Calculated properties

Crystal & Space group & System & Functional & Remark & Result \\
\hline
Ti_Al in an amorphous-Al$_{2}$O$_{3}$ stack between TiN(001) electrodes carrying 5.2×10¹⁴ additional O per cm² & - & interface 1, 2.2 Å from the electrode's outermost plane, site bonded to 1 N and 5 O, 8.6×10¹³ /cm² & hybrid DFT (HSE06) & one site in one model & Bader electrons gained by the electrode from the defect 0.31; q$_{B}$(Ti), the net Bader charge 2.37 e \\
an isolated pair of neutral Cd and Sn atoms & - & lowest electronic state found, classical scattering by the repulsive part of the potential, by centre-of-mass energy & scalar-relativistic r2SCAN & not checked against measurements & momentum transfer cross-section σ$_{mt}$ at a collision energy of 100 eV 5.44 Å²; momentum transfer cross-section σ$_{mt}$ at a collision energy of 300 eV 3.56 Å²; momentum transfer cross-section σ$_{mt}$ at a collision energy of 1000 eV 1.99 Å²; momentum transfer cross-section σ$_{mt}$ at a collision energy of 3000 eV 1.09 Å² \\
polar Pca2₁ phase of HfO$_{2}$ with 12.5 cat.% Ti & - & biaxially strained (+2%) (111) film, one Hf$_{28}$Ti$_{4}$O$_{64}$ special quasi-random supercell, monodomain state, direction 1 the long axis and direction 3 the polar axis, with P measured from fluorite & DFT-PBEsol & not checked against measurements & e33 -3.66 C/m²; e31 -6.89 C/m²; e32 -4.14 C/m²; e15 -1.19 C/m²; e24 0.58 C/m² \\
AlAs & - & $\mathrm{Zr_{Al}}$ defect, charge state +1 & DFT-PBEsol & - & shortest Zr–As distance around Zr (×4) 2.58 Å; force constant k of the Zr–As stretch (4 nearest As atoms) 8.1 eV/Å² \\
Ru & P6$_{3}$/mmc, hexagonal & Cl–vacancy complex, Cl coordinated by 9 Ru & DFT (r2SCAN) & not checked against measurements; the small cell strains the interstitial, raising its energy & E$_{b}$ of interstitial Cl to the vacancy (no ZPE, E$_{b}$ > 0 for attraction) 5.97 eV; E$_{b}$ of interstitial Cl to the vacancy (with ZPE, E$_{b}$ > 0 for attraction) 6.01 eV \\
clean C54-TiSi$_{2}$(001) & - & reaction MoO2Br2 → MoOBr2* + O*, surface cell area 1.57 nm², p = 10 Pa & transition-state theory on optB88-vdW//r2SCAN+rVV10 & r2SCAN+rVV10 missed its lab check on sticking probabilities; a higher saddle may lie on the way; includes a rearrangement of the surface; other bonds change too; the slab has a lower form; with estimated vibrations & log10 k$_{fwd}$ (k$_{fwd}$ in s⁻¹, adsorbed reactant) at 250 °C 9.9 \\
H/Si$_{0.5}$Ge$_{0.5}$(100)-(2×1) with 1 H on every dimer atom & - & reaction Si-H* + Hf(NMe2)4 → Si-Hf(NMe2)3* + HNMe2 (ligand exchange on a hydrogen-ended surface), 1.22 nm² surface cell & RPBE//r2SCAN+rVV10 & not checked against measurements; one random arrangement of the alloy & E$_{ads}$ of the unreacted molecule (negative = bound) 0.53 eV; reaction energy after desorption of the gaseous product, relative to the separated reactants 0.66 eV; ΔE$_{rxn}$ from the separated reactants to the adsorbed products, prior to desorption 1.21 eV; product desorption energy -0.56 eV \\
3-hexyne adsorbed on bare W(110) & - & adsorbed as the whole molecule, 0.88 per square nanometre & r2SCAN+rVV10 & - & surface deformation energy 0.11 eV; deformation energy of the adsorbate 3.38 eV; interaction term of the adsorption energy, with adsorbate and surface in their deformed geometries -8.53 eV; nonlocal dispersion contribution to the adsorption energy -0.68 eV \\